{"compound": "gas-phase dissociative electron attachment e⁻ + MoCp2H → MoCp2⁻ + H", "method": "PBE0-D3(BJ)//ωB97X-D3(BJ)", "remark": "not checked against measurements", "minimum energy thermochemically required for the reaction at 0 K [eV]": 2.09}
{"compound": "Cu3Au", "space_group": "Pm-3m", "system": "coherent twin boundary on (111), under 2% compressive biaxial strain in the plane", "method": "RPBE on r2SCAN geometries", "remark": "not checked against measurements", "planar fault energy [mJ/m²]": 16.3}
{"compound": "I-atom loss on electron ionization of gaseous GaClI (products: GaCl⁺ + I + 2 e⁻)", "method": "ωB97M-V//ωB97X-D3(BJ)", "remark": "not checked against measurements", "minimum energy thermochemically required for the reaction at 0 K [eV]": 10.68}
{"compound": "Cl loss from SiH2Cl* to give SiH2* and Cl* on the Si-terminated (210) facet of HfSi (axis convention b < c < a)", "method": "harmonic transition-state theory on r2SCAN+rVV10//rev-vdW-DF2", "remark": "the same calculation in rev-vdW-DF2 missed its lab check on barriers", "log10 of the forward rate constant in s⁻¹ at 200 °C": 12.3, "log10 of the forward rate constant in s⁻¹ at 300 °C": 12.4, "log10 of the forward rate constant in s⁻¹ at 400 °C": 12.4, "log10 of the reverse rate coefficient in s⁻¹ per surface site at 300 °C, for unit coverages of the reacting species": 8.1}
{"compound": "amorphous In-Ga-Zn oxide (In:Ga:Zn = 5:1:3)", "system": "Zn atom (bonded to 4 O; to 5 O without the defect; 2.50 Å from the defect) at an O vacancy (charge +2; the missing O was bonded to 2 In and 2 Zn; nearest metals In at 2.4 Å, Zn at 2.5 Å, Zn at 2.5 Å, In at 2.7 Å and Zn at 3.0 Å)", "method": "r2SCAN meta-GGA", "remark": "such values missed their lab check; a learned potential made the glass", "⁶⁷Zn quadrupolar coupling constant C_Q [MHz]": 37.6, "electric-field-gradient (EFG) asymmetry η": 0.29}
{"compound": "wurtzite AlN doped with 25% Sc on the cation sites, with the dopants aligned in continuous columns along the c axis", "system": "stress: 0, cell: Al36Sc12N48, polarization switching: homogeneous, path: via layered hexagonal", "method": "r2SCAN+rVV10", "remark": "not checked against measurements", "barrier height for polarization switching [meV per formula unit]": 137.1, "ΔE between final and initial polarization states, E_final − E_initial, with dopants kept on their original sites [meV per formula unit]": 0.0}
{"compound": "c-silicon", "system": "substitutional antimony dopant neighboring an interstitial carbon atom, charge +2, spin 1/2, about Cs symmetry, nucleus: C with 3 Si at 1.77 to 1.85 Å, part of the defect and with the most spin", "method": "r2SCAN on HSE06 geometries", "remark": "in a test radical the isotropic part was over 25% off the all-electron value", "¹³C Fermi contact term a [MHz]": 83.7, "¹³C anisotropic hyperfine parameter b (A∥ = a + 2b) [MHz]": 43.8}
{"compound": "bulk InAs (F-43m) in which 3.7% of the indium sites are occupied by beryllium (impurity density 6.6×10²⁰ cm⁻³)", "system": "ordered doping with neutral centers, lattice parameters constrained to undoped r2SCAN+rVV10 values, excluding spin-orbit coupling", "method": "HSE06 on r2SCAN geometries", "remark": "not checked against measurements", "ΔEV on doping (host-core aligned) [eV]": 0.057, "Bloch character retained by the valence band edge [%]": 98, "Be-projected weight of the valence-band edge [%]": 0.3, "CBM energy of the doped crystal relative to the pristine CBM, after alignment at the host cores [eV]": 0.074, "conduction-band-edge spectral weight after doping [%]": 100, "CBM weight on Be [%]": 1.2}
{"compound": "bare Ru(0001)", "system": "tetraisopropoxohafnium adsorbed, 1.57 nm² cell", "method": "rev-vdW-DF2//r2SCAN+rVV10", "remark": "this method missed its lab check on desorption", "E_ads of the molecule (negative = bound) [eV]": -2.71}
{"compound": "gaseous SnMe(OH)", "system": "name: hydroxo(methyl)tin", "method": "ωB97M-V//ωB97X-D3(BJ)", "E(cation, optimized) − E(cation, neutral geometry) [eV]": -0.25, "energy change of the anion on relaxation from the neutral geometry [eV]": -0.11}
{"compound": "amorphous InGaZnO4 cooled from the melt at 270 K/ps", "system": "Ga atom (neighbours O at 1.84, 1.85, 1.85 and 1.89 Å; nearest metal Ga at 3.06 Å; 4.18 Å from the defect) at an O vacancy (charge +1; the missing O was bonded to 1 In, 1 Ga and 2 Zn; nearest metals Ga at 1.8 Å, Zn at 2.1 Å, In at 2.3 Å, Zn at 2.7 Å and Ga at 3.5 Å)", "method": "r2SCAN meta-GGA", "remark": "not checked against measurements; a learned potential made the glass; it may ionize in a larger cell; this method's Ga and In couplings were 30 to 70% too small in two measured radicals; the isotropic part lacks core polarization; this form is never the stable one in HSE06", "⁶⁹Ga Fermi-contact hyperfine constant [MHz]": 80.2, "smallest-magnitude ⁶⁹Ga A-tensor principal value [MHz]": 76.1, "⁶⁹Ga HFC tensor principal value of intermediate magnitude [MHz]": 76.5, "largest-magnitude principal value of the ⁶⁹Ga hyperfine tensor [MHz]": 88.2}
{"compound": "a-InGaZnO (In:Ga:Zn = 4:1:1)", "system": "In atom (neighbours O at 2.13, 2.14, 2.16 and 2.17 Å; H at 1.84 Å; nearest metal In at 3.17 Å; 1.84 Å from the defect) at an O vacancy holding two H (charge 0; as two H on metals; the missing O was bonded to 4 In; nearest metals In at 2.2 Å, In at 2.2 Å, In at 2.2 Å, In at 2.3 Å and In at 3.7 Å)", "method": "HSE06 on r2SCAN geometries", "remark": "such values missed their lab check, which had only other elements; a learned potential made the glass; includes a lasting rearrangement of the glass", "¹¹⁵In quadrupolar coupling constant C_Q [MHz]": 270, "electric-field-gradient (EFG) asymmetry η": 0.55}
{"compound": "gas-phase reaction TiCl3(OEt) → TiCl3 + OEt", "method": "a collision-limit estimate on CCSD(T)//PBE0-D3(BJ)", "remark": "not checked against measurements", "log10(k∞,max/s⁻¹) at 200 °C": -26.3, "log10(k∞,max/s⁻¹) at 300 °C": -18.3, "log10(k∞,max/s⁻¹) at 400 °C": -12.7}
{"compound": "one Ag atom on free-standing pristine monolayer h-BN", "system": "where it lands", "method": "r2SCAN+rVV10", "remark": "this method missed its lab check", "d⊥ from the sheet mid-plane [angstrom]": 2.72}
{"compound": "rhombohedral lanthanum aluminate", "system": "carbon atom occupying an aluminum lattice site", "method": "r2SCAN with HSE06 band edges", "remark": "this method missed its lab check on levels", "zero-phonon line (ZPL) for hole capture at q = 0 [eV]": 3.93, "structural relaxation energy after a defect of charge 0 captures a hole [eV]": 1.82, "average phonon energy for hole capture in charge state 0 [meV]": 85, "lower bound on the Huang–Rhys factor S for hole capture in charge state 0": 21.4, "crossing-point barrier for nonradiative multiphonon hole capture by the center in charge state 0 [eV]": 0.61, "emission bandwidth at 300 K for hole capture by a center of charge 0 [eV]": 0.96}
{"compound": "bare AlN(10-10) surface", "system": "Si atom (in ClH2Si; bonded to 2 H and Cl, and to N of the surface) of reacted SiH2Cl2 (split into ClH2Si (on Al and N) and Cl (on Al)), adsorbate coverage of 1.08 per nm²", "method": "r2SCAN+rVV10", "remark": "other products may be lower", "Si–H bond length [angstrom]": 1.47, "Si–Cl bond length [angstrom]": 2.29, "bond length between adsorbate Si and surface N [angstrom]": 1.73, "height above the topmost non-hydrogen atom of the adsorbate-free surface [angstrom]": 1.9}
{"compound": "the aqueous cleavage of the Si-O bond of Si(OSiH3)2(SiH3)-OSiH3 (a cluster model of silicon's native oxide) by water (helped by H3PO4)", "system": "3 further explicit waters, etchant at 1 mol/L, direct path with no adduct", "method": "ωB97M-V/C-PCM//B3LYP-D4", "remark": "this method missed its lab check; the change with temperature is unreliable", "log10 of the pseudo-first-order Eyring rate constant per bond in s⁻¹ at 80 °C and 1 mol/L etchant": -4.4, "log10 of the pseudo-first-order Eyring rate constant per bond in s⁻¹ at 160 °C and 1 mol/L etchant": -3.3}
{"compound": "gas-phase dissociation SiCl2(SMe2)⁻ (in loosely held pieces) → SiCl(SMe2) + Cl⁻", "method": "ωB97M-V//ωB97X-D3(BJ)", "remark": "not checked against measurements", "dissociation energy D_0 [eV]": 1.50}
{"compound": "splitting of a free MoO2Cl2(AsH3) molecule into neutral MoO2Cl(AsH3) and Cl fragments", "method": "r2SCAN-D4//ωB97X-D3(BJ)", "remark": "not checked against measurements", "BDE at 0 K [eV]": 3.61}
{"compound": "Ga2O3", "space_group": "C2/m", "system": "(-201) surface, β-gallia-type structure, axes b < c < a, β = 104°, 18.8 Å slab, relaxed in the 1×1 cell, a corrugated cut whose sides interlock by 0.03 Å, with Ga outermost on both sides", "method": "r2SCAN meta-GGA", "remark": "may be a surface state", "energy to raise an electron from the highest filled state to the vacuum level [eV]": 7.53}
{"compound": "MoCl2* + H* → MoCl* + HCl* on Mo(110)", "method": "optB88-vdW//rev-vdW-DF2", "remark": "this method puts whole depositions too far uphill", "reaction energy at infinite separation of the adsorbed species [eV]": 2.53}
{"compound": "zirconia", "space_group": "P4_2/nmc, No. 137", "system": "zinc atom occupying a zirconium lattice site", "method": "DD-RSH-CAM", "zero-phonon energy for electron capture at a centre of charge +1 [eV]": 4.98, "reorganization energy for electron capture by the q = +1 defect [eV]": 1.87, "avg. phonon energy (e⁻ capture at q = +1) [meV]": 45, "Huang–Rhys factor (lower bound) for electron capture in the +1 charge state": 41.2, "classical NMP barrier (e⁻ capture, initial charge state +1) [eV]": 1.29, "peak emission energy Eem for electron capture at charge +1 (if radiative) [eV]": 3.11}
{"compound": "Hf0.5Zr0.5O2 (polar orthorhombic, Pca2_1) co-doped with Y on 12.5% and Ce on 6.25% of cation sites, with charge-compensating vacancies on 3.12% of the O sublattice", "system": "stress-free, Hf13Zr13Y4Ce2O62 SQS supercell, one configuration", "method": "r2SCAN+rVV10", "remark": "the polar phase is strongly distorted; a more distorted form of the stress-free polar phase is lower", "effective coordination number (ECN) of Ce": 7.1, "average bond length of Ce [angstrom]": 2.294, "effective coordination number (ECN) of O": 3.4, "average bond length of O [angstrom]": 2.158}
{"compound": "α-alumina", "space_group": "R-3c, No. 167", "system": "carbon atom occupying an aluminum lattice site neighboring a germanium atom occupying an aluminum lattice site, charge +2, atom: Ge with 6 O at 1.87 to 1.93 Å, part of the defect", "method": "HSE06 ΔSCF on r2SCAN geometries", "remark": "such values missed their lab check", "Ge 2p core-level shift with respect to Ge_Al in the +1 charge state [eV]": -0.40}